Simulation summary

We ran HSE06 on r2SCAN geometries on an O atom (bonded to 3 Ga; 2.73 Å from the defect) at interstitial H (charge -1; as a hydroxyl; nearest metals Ga at 2.5 Å, Ga at 2.6 Å, Ga at 3.1 Å, Ga at 3.1 Å and Ga at 3.2 Å) in Ga2O3 in the amorphous phase (remark: such values missed their lab check; a learned potential made the glass; metals trap two of the electrons; includes a lasting rearrangement of the glass; the sign means little, as η is near 1) and found that its ¹⁷O C_Q is 4.89 MHz. We ran r²SCAN on the polar orthorhombic Pca21 phase of ZrO2 codoped with nitrogen on 3.12% and chlorine on 3.12% of the anion sites (stress-free, Zr32O60N2Cl2 cell) (remark: not checked against measurements) and found that its a-axis lattice parameter is 5.320 Å, its cell length b is 5.108 Å and its cell length c is 5.129 Å. When an interstitial N atom in ordered Ga0.5Al0.5Sb (P-4m2, tetragonal) (an ordered alloy, with the pure elements as reservoirs) is calculated with r2SCAN+rVV10 with HSE06 band edges (remark: a lower state may be missing; not checked against measurements), the defect formation energy at mid-gap is 1.22 eV and the most stable charge state with the Fermi level at midgap is 0.00 e. We ran GGA-PBEsol on the band of the antisymmetric stretch of H bonded to two B (the lower in wavenumber of 2 such; one mode per cell) at the reacting site after the step Si-H* + B2H6 → Si-B2H5* + H2 on H-terminated Si(100)-(2×1) (one H per dimer atom) (1.2 nm² cell) (remark: the product may have lower forms) and found that its harmonic vibrational frequency is 1614 cm⁻¹. We ran PBEsol on HSE06 geometries on a pair made of a Be-on-B substitution and a B monovacancy in h-BN (P63/mmc, hexagonal) (at the measured lattice, charge -1, spin 1/2, about C1 symmetry, nucleus: N with 3 B at 1.43 to 1.44 Å, 2.39 Å from the atom with the most spin) and found that its ¹⁴N Fermi contact hyperfine constant is 11.5 MHz, its nitrogen-14 anisotropic hyperfine parameter (A∥ − a)/2 is 2.94 MHz, its ¹⁴N quadrupole coupling constant e²qQ/h is -0.26 MHz and its Voronoi atomic spin population ρ is 0.046 electrons. We ran HSE06 ΔSCF on r2SCAN+rVV10 geometries on a C atom (in a molecule with no bond to the surface; bonded to 3 H and C; 3.5 Å above the adsorbate-free surface's top heavy atom; one of 2 alike) of intact adsorbed (3-aminopropyl)triethoxysilane on amorphous SiO2 with 4.1 Si-CH3 per nm² (coverage 0.69 per nm²) (remark: not checked against measurements; one small patch, and a learned potential made the glass) and found that its core-level C 1s binding-energy shift (relative to C bonded to 3 H and C in gaseous APTES) is -0.19 eV. We ran r²SCAN on an O atom (bonded to 1 Ga and 2 Zn; 3.93 Å from the defect) at an O vacancy (charge +2; the missing O was bonded to 1 Ga and 2 Zn; nearest metals Zn at 2.3 Å, Zn at 2.6 Å, Ga at 2.9 Å, Zn at 3.1 Å and Zn at 3.1 Å) in a-GaZnO (Ga:Zn = 1:2) (remark: such values missed their lab check; a learned potential made the glass) and found that its ¹⁷O C_Q is 4.08 MHz and its η_Q is 0.56. When one impact of a neutral 25 eV Ar atom on (001) surface of monoclinic HfO2, bare and reconstructed (incident along the normal, on a line that passes 1.65 Å from O 0.1 Å below the top and 1.17 Å from O 1.7 Å below the top, slab at 0 K, depths below the host's highest atom, negative above it) is calculated with r2SCAN molecular dynamics (remark: the total energy wasn't well conserved; one trajectory, not a mean), the kinetic energy (KE) of the substrate atoms at a simulation time of 1.2 fs is 0.00 eV, the kinetic energy (KE) of the substrate atoms at a simulation time of 7.1 fs is 0.00 eV, the kinetic energy (KE) of the substrate atoms at a simulation time of 13 fs is 0.02 eV, the kinetic energy (KE) of the substrate atoms at a simulation time of 19 fs is 0.31 eV, the kinetic energy (KE) of the substrate atoms at a simulation time of 25.2 fs is 1.64 eV and the kinetic energy (KE) of the substrate atoms at a simulation time of 31.8 fs is 3.27 eV. We ran r2SCAN on HSE06 geometries on a pair made of Si on the C site and an interstitial O atom in 4H-SiC (4H polytype, charge +1, spin 1/2, on the quasi-cubic site of C, about C1 symmetry, nucleus: Si with 1 O at 1.65 Å and 3 C at 1.85 to 1.86 Å, 2.79 Å from the atom with the most spin) (remark: this charge is never the stable one; the isotropic part lacks core polarization) and found that its isotropic HFCC of ²⁹Si is -49.6 MHz and its A_dip(²⁹Si) (A∥ = A_iso + 2A_dip) is -5.62 MHz. We ran HSE06 on r2SCAN geometries on an H atom (neighbours In at 1.93 Å (which has 5 O), In at 1.99 Å (5 O); nearest O at 2.63 and 2.69 Å) at an O vacancy holding two H (charge +2; as one H on metal and a hydroxyl; the missing O was bonded to 3 In and 1 Zn; nearest metals In at 2.1 Å, In at 2.2 Å, Zn at 2.7 Å, In at 2.7 Å and Zn at 2.9 Å) in amorphous indium gallium zinc oxide with an atomic ratio of In:Ga:Zn = 3:1:1 (remark: such values missed their lab check, which had only other elements; a learned potential made the glass; the sign means little, as η is near 1) and found that its ²H QCC (C_Q) is 0.031 MHz and its η_Q is 0.90. When a Zn atom (bonded to 4 O and 1 H; to 4 O without the defect; 1.70 Å from the defect) at an O vacancy with one H 4.2 Å away (charge -1; as H on metal; the missing O was bonded to 4 Zn; the metals nearest to the vacant site are Zn at 1.5 Å, Zn at 1.7 Å, In at 2.1 Å, Zn at 2.7 Å and Zn at 3.3 Å) in amorphous indium gallium zinc oxide with an atomic ratio of In:Ga:Zn = 1:1:4 is calculated with r²SCAN (remark: such values missed their lab check; a learned potential made the glass; it may ionize in a larger cell; metals trap two of the electrons, and in HSE06 such forms are almost never as stable as charge +1), the ⁶⁷Zn quadrupolar coupling constant C_Q is 8.4 MHz and the η_Q is 0.66. When the adsorbed product of the step N2H4 → NH2* + NH2* (N2H4 dissociates at its N-N bond) on Al(111) (clean surface) (coverage 0.91 per nm²) is calculated with r2SCAN on r2SCAN+rVV10 geometries (remark: the product may have lower forms), the Φ (with adsorbate) is 3.29 eV.